First-principles data

Formula & Space group & System & Method & Remark & Result \\
\hline
α-cristobalite SiO2(101) surface with 4.9 single silanol groups per nm² & - & C atom (in C4H10AlO3; bonded to 3 H and C) of the adsorbed product of the step O-AlEt2* + O3 → O-AlEt(CH2CH2-OOOH)* (earlier: AlEt3 monomer binds at O-H and loses Et as C2H6), 0.61 nm⁻² coverage & PBEsol ΔSCF on r²SCAN+rVV10 geometries & its lab check passed, but had no case like this; the product may have lower forms & EB(C 1s) (adsorbate-free surface E_vac = 0, calibrated to one experimental line) 290.06 eV \\
Si-C bond-breaking step in wet etching of low-k SiCOH (modeled by the Si(OH)3-CH3 cluster) by aqueous HF2⁻ & - & without additional explicit water molecules, etchant 1 mol L⁻¹, associative route & DLPNO-CCSD(T)/CBS//B3LYP-D4 plus ωB97M-V/SMD solvation & this method missed its lab check; with so few waters the separated reactants lie too high, so the etchant seems too reactive & Gibbs energy change ΔG for forming the prereaction complex from the separated reactants at 25 °C -5.2 kJ/mol; free energy of the Si–F bond-forming transition state TS1 relative to the isolated reactants at 25 °C 53.6 kJ/mol; ΔG(separated reactants → intermediate adduct) at 25 °C 25.5 kJ/mol; Gibbs free energy change ΔG on going from the separated reactants to the second TS (Si–C scission and hydrogen transfer) at 25 °C 138.5 kJ/mol; relative Gibbs energy of the post-reaction complex (25 °C, separated reactants as zero) -121.8 kJ/mol \\
the reaction AlHCl* → AlCl* + H* on Al/Ru-terminated RuAl(110) & - & - & r²SCAN+rVV10//rev-vdW-DF2 & the same calculation in rev-vdW-DF2 missed its lab check; the slab's lower magnetic state isn't used; the top lies below the separated reactants or products & activation barrier relative to the adsorbed reactant 0.04 eV \\
substitution of NH2OH for H2O in aqueous [Co(NH2OH)2(H2O)4]²⁺ to form [Co(NH2OH)3(H2O)3]²⁺ & - & ligand, in any protonation state: hydroxylamine & r²SCAN-D4/SMD//B3LYP-D4 with 12 explicit outer waters & the same calculation in ωB97M-V/SMD missed its lab check; the method's mean absolute error on like measurements is 2.9 log units & log10 of the stability constant at 25 °C 3.1 \\
hydroxylated hexagonal La2O3(0001), with 10.0 OH per nm² & - & surface O atom (bonded to H and 2 La, and to Zr of the adsorbate; level with the adsorbate-free surface's top heavy atom; one of 2 alike) beside the adsorbed product of the step O-Zr(C5H5)(NMe2)2* + H2O → O-Zr(C5H5)(NMe2)(OH)* + HNMe2 (earlier: ZrCp(NMe2)3 binds at O-H and loses NMe2 as HNMe2), coverage 0.83 per nm² & r²SCAN ΔSCF on r²SCAN+rVV10 geometries & its lab check passed, but had no case like this; one of several forms of this termination; the surface is metastable, as it has a lower form; the substrate's O line converged slowly; the product may have lower forms & ΔBE_initial(O 1s) vs. substrate peak 1.14 eV \\
a-Ga2O3 & - & O atom (bonded to 3 Ga; 2.90 Å from the defect) at an O vacancy (charge +2; the missing O was bonded to 3 Ga; nearest metals Ga at 2.1 Å, Ga at 2.1 Å, Ga at 2.2 Å, Ga at 3.1 Å and Ga at 3.1 Å) & LAK on r²SCAN geometries & such values missed their lab check; a learned potential made the glass & ¹⁷O C_Q 6.55 MHz \\
rutile (titanium dioxide) & - & Ru_Ti, charge -1, spin 1/2, about D2h symmetry, nucleus: O with 3 Ti at 1.93 to 2.01 Å, 4.08 Å from the atom with the most spin, mean of 8 alike & DD-PBE0 on HSE06 geometries & - & isotropic ¹⁷O HFCC -0.31 MHz; anisotropic part b of the ¹⁷O hyperfine interaction (A∥ = a_iso + 2b) -0.39 MHz; CQ(¹⁷O) 1.49 MHz; net unpaired spin inside the atomic Voronoi polyhedron 0.002 electrons \\
formation of [TeO2(C2H3O2)(OH)3]²⁻(aq) and H⁺(aq) from [TeO(C2H3O2)(OH)4]⁻(aq) & - & ligand, in any protonation state: acetate & ωB97M-V/C-PCM//B3LYP-D4 with no outer waters and a literature proton hydration energy & the same calculation in ωB97M-V/SMD missed its lab check & acid ionization constant (pK_a) at 25 °C 17.1 \\
otherwise clean Si(001)-(2×1) with rebonded SB step edges & - & reaction SiCl3* → SiCl2* + Cl* (decomposition of an adsorbed fragment; the group's Cl moves to a surface Si atom that is two bonds from its site, and its Si atom bonds to a surface Si atom that is bonded to its site) at two neighbouring rebonded atoms at a step's foot (Si-SiCl3 and Si-Cl), 4.73 nm² slab cell & HSE06-D3(BJ)//r²SCAN+rVV10 & r2SCAN+rVV10 missed its lab check on barriers; a bare dimer is flat rather than buckled in some state; its electronic state is in doubt; the steps were kept buckled, though a level form with spins is lower in some methods & forward activation energy 0.83 eV; activation energy for the back reaction 1.43 eV \\
gaseous Rh(dmae) & - & name: (2-dimethylaminoethoxo)rhodium & binary-encounter-Bethe (BEB) theory on G0W0 levels//ωB97X-D3(BJ) & not checked against measurements; a ground state's spin is unsure; spin-contaminated & kiz (Maxwellian, Te = 2 eV) 2.5e-15 m³/s; kiz (Maxwellian, Te = 3 eV) 1.2e-14 m³/s; kiz (Maxwellian, Te = 5 eV) 5.2e-14 m³/s; kiz (Maxwellian, Te = 10 eV) 2.1e-13 m³/s \\
SiO2/4H-SiC stack with (0001) and (000-1) interfaces & - & added B atom (bonded to 3 C at 1.64 to 1.66 Å; 1.2 Å into the 4H-SiC from the interface at the Si face (0001) of 4H-SiC) at a Si dangling bond (backed by three C) with B in place of the Si (charge 0; 1.2 Å into the 4H-SiC from the interface at the Si face (0001) of 4H-SiC) in a stack & HSE & one small model of the interface & ground-state intrinsic atomic orbital (IAO) charge on the boron atom 0.24 e \\
alpha-quartz germanium dioxide & P3121, trigonal & (v_Ge + H_i) complex, 0 charge state, S = 1/2, symmetry close to C1 & PBEsol on HSE06 geometries & - & total net spin on germanium atoms -0.01 electrons; total net spin on hydrogen atoms 0.00 electrons; total net spin on oxygen atoms 1.01 electrons \\
gaseous AlH2Br & - & name: bromodihydridoaluminium & binary-encounter-Bethe (BEB) theory on G0W0 levels//ωB97X-D3(BJ) & this method missed its lab check & σ_max (total electron-impact ionization) 8.31 Å² \\
IrCl(CO)3 adsorbate on the IrAl(110) slab with mixed Al–Ir termination and a pre-existing adlayer of 3.9 C2H5 units per nm² & - & simulation cell of 1.02 nm² in the surface plane & rev-vdW-DF2 & - & maximum C-O bond length within the adsorbate 1.20 Å; length of the Ir–Cl bond in the adsorbed state 2.72 Å \\
amorphous In-Ga-Zn oxide (In:Ga:Zn = 1:3:6) & - & Zn atom (bonded to 3 O; 3.34 Å from the defect) at an O vacancy with one H 2.9 Å away (charge -1; as H on metal; the missing O was bonded to 1 Ga and 2 Zn; the metals nearest to the vacant site are Ga at 1.5 Å, Zn at 1.7 Å, Zn at 1.8 Å, Zn at 2.7 Å and Ga at 3.3 Å) & r²SCAN & such values missed their lab check; a learned potential made the glass; metals trap two of the electrons, and in HSE06 such forms are almost never as stable as charge +1 & C_Q (e²qQ/h) of ⁶⁷Zn 56.5 MHz; quadrupolar asymmetry parameter ηQ 0.08 \\
wurtzite gallium nitride & P63mc, hexagonal & (S_N + v_N) complex, charge +1, spin 1/2, about C1 symmetry, nucleus: Ga with 3 N at 1.93 to 1.98 Å, 3.09 Å from the atom with the most spin & r²SCAN on HSE06 geometries & - & ⁶⁹Ga nuclear quadrupole coupling eQV_zz/h 32.1 MHz; net unpaired spin inside the atomic Voronoi polyhedron 0.163 electrons \\
layered hexagonal (held flat) AlN with Mg on 25% of the cation sites and Zr on 25% of the cation sites, with the dopants confined to every second basal plane & - & Al24Mg12Zr12N48 cell at its equilibrium lattice parameters & r²SCAN+rVV10 & - & N effective coordination number 4.5; average bond distance of N to its bonded neighbors 2.052 Å \\
Ge(100)-(2×1):F with one F on each dimer atom & - & etch step (*Ge)GeF3 + Br(g) → *Ge• + GeBrF3(g) (Br• breaking the last Ge-Ge back bond; once the site has reacted with 2 F2), lateral cell area of 1.28 nm² & r²SCAN+rVV10 & its electronic state is in doubt; the saddle covers only a later part of the step & ΔE_ZPE for the forward barrier, taken from the beginning of the path 0.00 eV \\
B on Si's site with added H near the interface of pseudomorphic Si0.75Ge0.25 on Si(001) & - & 0.7 Å deep in Si0.75Ge0.25, measured from interface 1 & HSE & one site in one model & net spin magnetic moment in charge state 0 0.00 Bohr magnetons \\
CuAu-I GaAlAs2 & - & I_As, alloy with an ordered atomic arrangement & r²SCAN & - & Q_Bader(I), q = +2 -0.65 e; Q_Bader(I), q = 0 -0.72 e \\
scission of the Si-N bond of Si(NHSiH3)(NH2)2-NH2 (a Si3N4 model cluster) by H2PO4⁻ in aqueous solution & - & 3 extra explicit H2O, [etchant] = 1 M, associative alternative to the lowest pathway found & ωB97M-V/SMD//B3LYP-D4 & this method missed its lab check; ωB97M-V's Si-N barriers are far below those from measured etch rates & Gibbs free energy barrier at 25 °C (largest rise from the reactants or any preceding minimum) 30.0 kJ/mol \\
4H-SiC & P63mc & interstitial Mo, 4H polytype, charge +2, spin 1, about Cs symmetry, nucleus: Si with 4 C at 1.88 to 1.89 Å, 3.66 Å from the atom with the most spin, mean of 2 alike & HSE & the ground state is unsure & net unpaired spin inside the atomic Voronoi polyhedron 0.007 electrons; spin-up minus spin-down s occupation in the atom's PAW sphere 0.001 electrons; site-projected net spin of p character (PAW sphere) 0.003 electrons; integrated d spin density inside the atomic PAW sphere 0.001 electrons \\
amorphous Si2N2O & - & reaction Si-O + H2S → Si-SH + H-O of one molecule with one Si-O bond, mean over 3 typical bonds & rev-vdW-DF2 on r²SCAN+rVV10 geometries & the same calculation in r2SCAN+rVV10 missed its lab check on reaction energies; a learned potential made the glass; at some sites the attacked bond doesn't fully break & energy of the product minus that of the free molecule plus the empty glass 2.60 eV \\
corundum (alumina) & - & Os_Al, charge +3, spin 1, about C1 symmetry, nucleus: Os with 6 O at 1.83 to 1.96 Å, part of the defect and with the most spin & PBEsol on HSE06 geometries & - & net unpaired spin inside the atomic Voronoi polyhedron 1.165 electrons \\